Simulation summary

- cubic RuAl [Pm-3m], indium replacing aluminum (InAl): r²SCAN relaxation volume in a 216-site supercell 7.1 Å^3, nearest defect atom–Ru distance 2.65 Å, Bader charge of the In defect atom 0.53 e
- diamond cubic Si, vacancy–tin defect pair (VSi–SnSi), most favourable atomic arrangement for each defect charge: HSE relaxation volume ΔV_rel of the -1 charge state, Fermi energy at the valence band edge -11.6 Å^3, relaxation volume in charge state -1 with the Fermi level at the conduction band minimum -8.7 Å^3, min. slope of formation energy vs. (001) biaxial tensile strain across orientational variants of the defect, q = -1, E_F = VBM 76 meV/%, maximum dE_f/dε over defect orientations for biaxial tensile strain in the (001) plane, q = -1, E_F at the VBM 116 meV/%, strain derivative of the defect formation energy for uniaxial stress along [110] (tensile strain positive), charge state -1, E_F at the VBM, minimum over defect orientations -45 meV/%, max. dE_f/dε over orientations (uniaxial stress ∥ [110], tensile ε > 0, q = -1, E_F = E_VBM) 116 meV/%
- monoclinic Ga2O3, calcium replacing gallium (CaGa), most favourable atomic arrangement for each defect charge: HSEsol (remark: not checked against measurements) relaxation volume ΔV_rel of the +1 charge state, Fermi energy at the valence band edge 10.6 Å^3, relaxation volume in charge state +1 with the Fermi level at the conduction band minimum 17.7 Å^3
- bixbyite In2O3, nitrogen replacing oxygen (NO), most favourable atomic arrangement for each defect charge: DD-r²SCAN (remark: not checked against measurements) relaxation volume ΔV_rel of the +2 charge state, Fermi energy at the valence band edge 6.5 Å^3, relaxation volume in charge state +2 with the Fermi level at the conduction band minimum 17.9 Å^3
- monoclinic InGaZnO4 [P2/m], zinc-on-gallium antisite (ZnGa), ordered cations, ground-state configuration in each charge state: DD-r²SCAN (remark: not checked against measurements) relaxation volume ΔV_rel of the +1 charge state, Fermi energy at the valence band edge 7.6 Å^3, relaxation volume in charge state +1 with the Fermi level at the conduction band minimum 11.3 Å^3
- zinc-blende SiGe [F-43m], Se on Si's site, an ordered alloy, in its lowest form at each charge: DD-r²SCAN (remark: not checked against measurements) relaxation volume ΔV_rel of the +1 charge state, Fermi energy at the valence band edge 9.5 Å^3, relaxation volume in charge state +1 with the Fermi level at the conduction band minimum 6.9 Å^3, rate of change of the formation energy with equibiaxial tensile strain in (001), charge +1, Fermi level at the top of the valence band -67 meV/%, strain coefficient of the formation energy for uniaxial stress along [110], tension positive, charge state q = +1, E_F = VBM -32 meV/%
- B1 MgO, fluorine–boron defect pair (FO–BMg), most favourable atomic arrangement for each defect charge: r²SCAN (remark: not checked against measurements) relaxation volume ΔV_rel of the +2 charge state, Fermi energy at the valence band edge 5.4 Å^3, relaxation volume in charge state +2 with the Fermi level at the conduction band minimum 25.0 Å^3, min. slope of formation energy vs. (001) biaxial tensile strain across orientational variants of the defect, q = +2, E_F = VBM -103 meV/%, maximum dE_f/dε over defect orientations for biaxial tensile strain in the (001) plane, q = +2, E_F at the VBM -65 meV/%, strain derivative of the defect formation energy for uniaxial stress along [110] (tensile strain positive), charge state +2, E_F at the VBM, minimum over defect orientations -70 meV/%, max. dE_f/dε over orientations (uniaxial stress ∥ [110], tensile ε > 0, q = +2, E_F = E_VBM) -9 meV/%
- wurtzite GaN [P6_3mc], tin replacing gallium (SnGa), most favourable atomic arrangement for each defect charge: DD-r²SCAN (remark: not checked against measurements) relaxation volume ΔV_rel of the +1 charge state, Fermi energy at the valence band edge 6.7 Å^3, relaxation volume in charge state +1 with the Fermi level at the conduction band minimum 12.7 Å^3, rate of change of the formation energy with equibiaxial tensile strain in (001), charge +1, Fermi level at the top of the valence band -166 meV/%, strain coefficient of the formation energy for uniaxial stress along [100], tension positive, charge state q = +1, E_F = VBM -56 meV/%
- 4H-SiC, vacancy–oxygen defect pair (VC–OC), lowest-energy state along the hop path: GGA-PBEsol (remark: a rival form or path lies close; not checked against measurements) relaxation volume ΔV_rel of the +2 charge state, Fermi energy at the valence band edge -1.8 Å^3, relaxation volume in charge state +2 with the Fermi level at the conduction band minimum -1.5 Å^3
- B3 AlAs, hydrogen–vacancy defect pair (H_i–V_As), most favourable atomic arrangement for each defect charge: HSE (remark: not checked against measurements) relaxation volume ΔV_rel of the -1 charge state, Fermi energy at the valence band edge -18.1 Å^3, relaxation volume in charge state -1 with the Fermi level at the conduction band minimum -14.8 Å^3, min. slope of formation energy vs. (001) biaxial tensile strain across orientational variants of the defect, q = -1, E_F = VBM 89 meV/%, maximum dE_f/dε over defect orientations for biaxial tensile strain in the (001) plane, q = -1, E_F at the VBM 90 meV/%, strain derivative of the defect formation energy for uniaxial stress along [110] (tensile strain positive), charge state -1, E_F at the VBM, minimum over defect orientations -29 meV/%, max. dE_f/dε over orientations (uniaxial stress ∥ [110], tensile ε > 0, q = -1, E_F = E_VBM) 117 meV/%
- orthorhombic PtSi [Pnma], titanium replacing silicon (TiSi): GGA-PBEsol (remark: the crystal distorts easily, so it may depend on the cell) relaxation volume in a 192-site supercell 2.8 Å^3, nearest defect atom–Pt distance 2.52 Å, Ti defect-atom offset from the site center, Δr 0.21 Å, Bader charge of the Ti defect atom 1.49 e
- cubic C [Fd-3m], sulfur substitutional (SC), most favourable atomic arrangement for each defect charge: r²SCAN V_rel (q = 0) 8.6 Å^3, lower bound over defect orientations of the formation energy change per unit tensile biaxial strain in the (001) plane, defect charge 0 -740 meV/%, maximum dE_f/dε over defect orientations for biaxial tensile strain in the (001) plane, charge state 0 -278 meV/%, minimum ∂E_form/∂ε over orientations, uniaxial tension along [110] with lateral relaxation, charge state 0 -590 meV/%, highest slope of formation energy vs. tensile strain among defect orientations, uniaxial stress along [110], charge 0 -137 meV/%
- m-HfO2, titanium–nitrogen defect pair (TiHf–NO), most favourable atomic arrangement for each defect charge: HSE (remark: not checked against measurements) relaxation volume ΔV_rel of the -1 charge state, Fermi energy at the valence band edge -3.0 Å^3, relaxation volume in charge state -1 with the Fermi level at the conduction band minimum -3.1 Å^3, rate of change of the formation energy with equibiaxial tensile strain in (001), charge -1, Fermi level at the top of the valence band 61 meV/%, strain coefficient of the formation energy for uniaxial stress along [100], tension positive, charge state q = -1, E_F = VBM -15 meV/%
- monoclinic HfZrO4 [Pc], nitrogen replacing oxygen (NO), ordered phase of the alloy, minimum-energy defect configuration at each q: r²SCAN (remark: not checked against measurements) relaxation volume ΔV_rel of the +1 charge state, Fermi energy at the valence band edge 4.9 Å^3, relaxation volume in charge state +1 with the Fermi level at the conduction band minimum 7.0 Å^3, rate of change of the formation energy with equibiaxial tensile strain in (001), charge +1, Fermi level at the top of the valence band -52 meV/%, strain coefficient of the formation energy for uniaxial stress along [100], tension positive, charge state q = +1, E_F = VBM 22 meV/%
- β-Si3N4 [P6_3/m], vacancy–silicon defect pair (VN–SiN), most favourable atomic arrangement for each defect charge: DD-r²SCAN (remark: not checked against measurements) relaxation volume ΔV_rel of the +1 charge state, Fermi energy at the valence band edge 10.3 Å^3, relaxation volume in charge state +1 with the Fermi level at the conduction band minimum 12.6 Å^3
- rock-salt ZrN, vacancy–arsenic defect pair (VN–AsN), lowest-energy state along the hop path: r²SCAN (remark: a rival form or path lies close; not checked against measurements) trace of the relaxation volume tensor 15.4 Å^3